Calculated properties

[HSE06 on r²SCAN geometries] amorphous In-Ga-Zn oxide (In:Ga:Zn = 1:1:4), Zn atom (neighbours O at 1.99, 2.00, 2.07 and 2.16 Å; H at 1.87 Å; nearest metal Zn at 2.99 Å; 1.87 Å from the defect) at an O vacancy holding two H (charge +1; as two H on metals; the missing O was bonded to 2 In and 2 Zn; nearest metals Zn at 2.0 Å, In at 2.0 Å, Zn at 2.2 Å, In at 2.9 Å and Ga at 3.0 Å) (remark: a learned potential made the glass; the structure isn't a minimum in HSE06; the isotropic part lacks core polarization; this form is never the stable one in HSE06): ⁶⁷Zn Fermi contact coupling constant = -19.1 MHz, ⁶⁷Zn hyperfine tensor eigenvalue closest to zero = -8.0 MHz, intermediate-magnitude principal component of the zinc-67 hyperfine interaction = -21.8 MHz, ⁶⁷Zn HFC tensor principal value of greatest magnitude = -27.4 MHz
[r²SCAN ΔSCF on r²SCAN+rVV10 geometries] NH2/NH-terminated β-Si3N4(0001) with 6.0 NH2 nm⁻² and 6.0 NH nm⁻², Al atom (in AlClH2N; bonded to N and Cl, and to 3 N of the surface) of the adsorbed product of the step N-AlMeCl* + NH3 → N-AlCl(NH2)* + CH4 (earlier: AlMe2Cl monomer binds at N-H and loses Me as CH4), coverage 0.67 per nm² (remark: not checked against measurements; the product may have lower forms): ΔEB(Al 2p3/2) relative to gaseous Me2AlCl (reference Al bound to 2 C and Cl) = -2.85 eV, initial-state part of the Al 2p3/2 shift (relative to Al bonded to 2 C and Cl in gaseous AlMe2Cl) = -1.44 eV, final-state (screening) part of the Al 2p3/2 shift (relative to Al bonded to 2 C and Cl in gaseous AlMe2Cl) = -1.41 eV
[ωB97M-V//ωB97X-D3(BJ)] the gas-phase dissociative ionization e⁻ + Fe(CO)3 → Fe(CO)2 + CO⁺ + 2 e⁻ (remark: not checked against measurements): Eth (thermochemical, 0 K) = 15.34 eV
[CCSD(T)//ωB97X-D3(BJ)] gas-phase dissociation LaH(vinyl)2 → La(vinyl)2 + H (remark: not checked against measurements): dissociation energy at 0 K = 2.94 eV
[PBEsol on r²SCAN geometries] interstitial Rh atom in organosilicate glass (SiCOH) with CH3:Si = 1:1, charge 0, mean over cells' lowest sites (remark: not checked against measurements; the glass is a bond-switching model): dissolution energy relative to bulk Rh = 3.68 eV, solution energy relative to a free Rh atom = -2.99 eV
[DD-PBE0] substitutional chlorine impurity (Cl_O) in an amorphous oxide of Ga and Zn in the atomic ratio 1:5, at an O site originally bonded to Ga at 1.80 Å, Ga at 1.82 Å, Zn at 1.96 Å (remark: a learned potential made the glass; not checked against measurements; one site in one model): ΔE_rxn of O vacancy filling (½Cl2 reference, charge 0 → +1, EF = EC, negative when favored) = -0.09 eV, ΔE_rxn of O vacancy filling (½Cl2 reference, charge +2 → +1, EF = EC, negative when favored) = -2.66 eV
[r²SCAN+rVV10] a-Si2N2O, reaction Si-N + NH3 → Si-NH2 + H-N of one molecule with one Si-N bond, at one 1.76 Å bond picked for a low transition state, with the attacked Si bonded to 2 O and 2 N, and the leaving N to 3 Si at angles of 116° and 130° to the bond, at the transition state (remark: a learned potential made the glass): net Bader charge of the silicon atom under attack = 3.19 e, net Bader charge on the departing N = -2.24 e, Bader charge on the N atom of the molecule = -1.53 e, AIM charge on the hydrogen atom being transferred = 0.54 e
[r²SCAN with HSE06 band edges + a polaron self-interaction correction] cubic CdS (space group F-43m, No. 216), arsenic-on-sulfur substitution (remark: may be too deep; this method missed its lab check): ε(1−/0) − Ev = 1.15 eV, Ec − ε(1−/0) = 0.96 eV; vs experiment: CdS (P63mc): defect level above the valence band = 1000 meV (for As, acceptor, anion site), defect level above the valence band = 750 meV (for As, acceptor)
[PBEsol ΔSCF on r²SCAN+rVV10 geometries] gaseous tetramethoxysilane (Si(OMe)4), C atom (bonded to 3 H and O; one of 4 alike), isolated molecule: C 1s core-electron binding energy (CEBE) relative to vacuum after calibration to a single measured line = 292.19 eV, carbon 1s core-electron binding energy shift (ΔCEBE) from C bonded to 4 H in gaseous CH4 = 1.35 eV
[ωB97M(2)//PBE0-D3(BJ)] the gas-phase reaction AlH(CH3)Cl → Al(CH2)Cl + H2 (remark: not checked against measurements): ΔHr(T = 298 K) = 303.6 kJ mol⁻¹
[r²SCAN+rVV10] a-SiN:H with 20 at.% H (Si44N62H26 model), reaction Si-H + HF → Si-F + H2 of one molecule with one Si-H bond, at one 1.48 Å bond picked for a low transition state, with the attacked Si bonded to H at 1.48, N at 1.69, N at 1.72 and N at 1.78 Å, and the leaving H to 1 Si, at the transition state (remark: the glass is a bond-switching model; other bonds change too): net Bader charge of the silicon atom under attack = 3.04 e, net Bader charge on the departing H = -0.48 e, Bader charge on the F atom of the molecule = -0.79 e, AIM charge on the hydrogen atom being transferred = 0.42 e
[HSE06 hybrid DFT] Zr on W's site in free-standing monolayer 2H-WTe2 (remark: such values missed their lab check): ε(0/1+) − Ev = -0.10 eV, Ec − ε(0/1+) = 1.63 eV, defect level ε(+1/0) with respect to the vacuum level = -5.10 eV, ε(1−/0) − Ev = 0.53 eV, Ec − ε(1−/0) = 0.99 eV, defect level ε(0/-1) with respect to the vacuum level = -4.46 eV
[optB88-vdW//rev-vdW-DF2] the reaction Ir(MeCp)(chd)* → Ir(chd)* + (MeCp)* on Ir(211), chd: 1,3-cyclohexadiene (remark: the same calculation in rev-vdW-DF2 missed its lab check): reaction barrier measured from the adsorbed reactant = 0.89 eV, ETS relative to the gas-phase reactant = -3.88 eV
[transition-state theory on rev-vdW-DF2//r²SCAN+rVV10] hydroxylated hexagonal La2O3(0001) with a surface OH concentration of 10.0 × 10¹⁴ cm⁻², reaction O-H* + AlCl3 → O-AlCl2* + HCl (first ligand exchange), 1.20 nm² cell (remark: r2SCAN+rVV10 missed its lab check on barriers; the products lie above the transition state; the saddle may be that of another motion): base-10 logarithm of the rate constant (s⁻¹) at 100 °C, with an intermediate as the initial state = -2.2, base-10 logarithm of the rate constant (s⁻¹) at 200 °C, with an intermediate as the initial state = 1.2, base-10 logarithm of the rate constant (s⁻¹) at 300 °C, with an intermediate as the initial state = 3.4, base-10 logarithm of the rate constant (s⁻¹) at 400 °C, with an intermediate as the initial state = 5.0
[PBEsol + Boltzmann transport with a constant mean free path] NaCl-type LaBi, r2SCAN structure (remark: the same calculation in r2SCAN missed its lab check; without dispersion, so weakly bound layers or chains may lie too far apart; the mean Hall coefficient's sign depends on the scattering that is assumed): low-field Hall coefficient R0 at T = 295 K = -26.2 ×10⁻¹⁰ m³/C
[HSE06 ΔSCF] Si4O5N2 layer on the (001) surface of silicon, Si atom (bonded to 4 Si at 2.35 to 2.44 Å; 3.8 Å from the defect's centre; 3.2 Å into the Si from the interface) at a Si vacancy (charge 0; 0.6 Å into the Si from the interface) in a stack (remark: atoms' shifts narrowly missed their lab check; one small model of the interface; atoms move off their sites; the frozen core made Si's shifts 12% too large in test molecules): Si 2p chemical shift relative to the same atom in the absence of the defect = -0.03 eV